Simulation summary

With r2SCAN meta-GGA, we obtain for AlAu₂MgSr (I4̄m2) a nearest-neighbour Au–Al distance of 2.66 Å, a nearest-neighbour Mg–Au distance of 2.66 Å and a nearest-neighbour Sr–Au distance of 3.40 Å.
Calculations on Mg₄SrSi₂ (P4₂/mnm) with r2SCAN meta-GGA yield a nearest-neighbour Mg–Si distance of 2.78 Å and a nearest-neighbour Sr–Si distance of 3.37 Å.
Calculations on IrFe₂Zr₃ (P4/mmm) with r2SCAN meta-GGA yield a nearest-neighbour Zr–Fe distance of 2.74 Å and a nearest-neighbour Zr–Ir distance of 2.85 Å.
Calculations on ZrSc₅As₆ (C2/m) with r2SCAN meta-GGA yield a nearest-neighbour Sc–As distance of 2.73 Å and a nearest-neighbour Zr–As distance of 2.73 Å.